First-principles data

With r2SCAN on HSE06 geometries, we obtain for Ir on the In site in cubic indium(III) oxide (charge +1, spin 1/2, on the In site with 6 O at a mean 2.18 Å, about Ci symmetry, nucleus: O with 4 In at 2.11 to 2.24 Å, 4.07 Å from the atom with the most spin, mean of 2 alike) an eQV_zz/h at the ¹⁷O nucleus of -1.56 MHz and a site spin magnetisation (Voronoi-cell integration) of 0.014 electrons.
Calculations on an O atom (in C6MoO5; bonded to C; one of 4 alike) of reacted Mo(CO)6 (split into C6MoO5 (on Si and Ti) and O (on Si and Ti)) on pristine C54 TiSi2(001) (coverage 0.64 per nm²) with RPBE ΔSCF on r2SCAN+rVV10 geometries (remark: not checked against measurements; the thin slab distorts; the surface is metastable, as it has a lower form; other products may be lower) yield a core-level shift (CLS) of O 1s, after addition of the surface's pre-adsorption work function, with respect to O bound to C in the free hexacarbonylmolybdenum(0) molecule of -3.45 eV.